DFT results

According to B2GP-PLYP-D3(BJ)//ωB97X-D3(BJ), the gas-phase DEA channel InH₂(OH₂) + e⁻ → InH₂⁻ + H₂O (remark: not checked against measurements) has a minimum energy thermochemically required for the reaction at 0 K of -0.99 eV.

At the PBE0-D3(BJ)//ωB97X-D3(BJ) level, the electron-induced heterolytic cleavage WI₆ → WI₅⁺ + I⁻ in the gas phase (remark: not checked against measurements; a ground state's spin is unsure; the neutral has a lower form) shows a minimum energy thermochemically required for the reaction at 0 K of 5.67 eV.

At the CCSD(T)//ωB97X-D3(BJ) level, the appearance of Cr⁺ from gas-phase CrCl under electron impact (co-products: Cl + 2 e⁻) (remark: not checked against measurements) shows a minimum energy thermochemically required for the reaction at 0 K of 10.66 eV.

According to B2GP-PLYP-D3(BJ)//ωB97X-D3(BJ), the gas-phase ion-pair formation e⁻ + SbMe → Sb⁺ + CH3⁻ + e⁻ (remark: not checked against measurements; an atom's spin-orbit lowering may be too small) has a minimum energy thermochemically required for the reaction at 0 K of 10.68 eV.

At the PBE0-D3(BJ)//ωB97X-D3(BJ) level, e + CoCl → Co+ + Cl- + e (ion-pair production, gas phase) (remark: not checked against measurements; the double hybrid and the other functionals disagree) shows a minimum energy thermochemically required for the reaction at 0 K of 7.98 eV.

At the B2GP-PLYP-D3(BJ)//ωB97X-D3(BJ) level, the gas-phase dissociative electron attachment e⁻ + GaCl(NEt2) → GaCl⁻ + NEt2 (remark: not checked against measurements) shows a minimum energy thermochemically required for the reaction at 0 K of 0.76 eV.

According to B2GP-PLYP-D3(BJ)//ωB97X-D3(BJ), the gas-phase dissociative electron attachment e⁻ + WO2Cl2 → WO2Cl + Cl⁻ (remark: not checked against measurements) has a minimum energy thermochemically required for the reaction at 0 K of 1.21 eV.

At the PBE0-D3(BJ)//ωB97X-D3(BJ) level, the gas-phase dissociative ionization e⁻ + Ti(NMe2)2(OH)2 → Ti(NMe2)(OH)2⁺ + NMe2 + 2 e⁻ (remark: not checked against measurements) shows a minimum energy thermochemically required for the reaction at 0 K of 9.49 eV.

According to B2GP-PLYP-D3(BJ)//ωB97X-D3(BJ), the gas-phase dissociative electron attachment e⁻ + C3F8 → i-C3F7 + F⁻ (parent molecule: octafluoropropane) (remark: not checked against measurements) has a minimum energy thermochemically required for the reaction at 0 K of 1.53 eV.

According to r2SCAN-D4//ωB97X-D3(BJ), the gas-phase dissociative ionization e⁻ + SnMe3(NC4H8) → SnMe3 + NC4H8⁺ (rearranged) + 2 e⁻ (ligand: pyrrolidino) (remark: not checked against measurements) has a minimum energy thermochemically required for the reaction at 0 K of 7.78 eV.

At the CCSD(T)//ωB97X-D3(BJ) level, the gas-phase dissociative ionization e⁻ + SF2Br → SFBr + F⁺ + 2 e⁻ (remark: not checked against measurements) shows a minimum energy thermochemically required for the reaction at 0 K of 19.29 eV.

According to r2SCAN-D4//ωB97X-D3(BJ), the gas-phase dissociative ionization e⁻ + SnMe3Br → SnMe3 + Br⁺ + 2 e⁻ (remark: not checked against measurements) has a minimum energy thermochemically required for the reaction at 0 K of 15.50 eV.

At the B2GP-PLYP-D3(BJ)//ωB97X-D3(BJ) level, the gas-phase dissociative ionization e⁻ + Hdmpd → dmpd + H⁺ + 2 e⁻ (parent molecule: 2,4-dimethyl-1,3-pentadiene, dmpd: 2,4-dimethylpentadienyl radical) (remark: this method's mean absolute error is over its lab check's limit; spin-contaminated) shows a minimum energy thermochemically required for the reaction at 0 K of 17.14 eV.

According to r2SCAN-D4//ωB97X-D3(BJ), the process SbH₂I(g) + e⁻ → SbHI(g) + H⁺(g) + 2e⁻ (remark: not checked against measurements) has a minimum energy thermochemically required for the reaction at 0 K of 16.18 eV.

According to r2SCAN-D4//ωB97X-D3(BJ), the reaction Rh(OH)₂(g) + e⁻ → Rh(OH)⁺(g) + OH(g) + 2e⁻ (remark: not checked against measurements; a ground state's spin is unsure) has a minimum energy thermochemically required for the reaction at 0 K of 11.65 eV.

At the CCSD(T)//ωB97X-D3(BJ) level, the gas-phase dissociative electron attachment e⁻ + Se(OH)(OMe) → Se(OMe) + OH⁻ (remark: not checked against measurements) shows a minimum energy thermochemically required for the reaction at 0 K of 1.12 eV.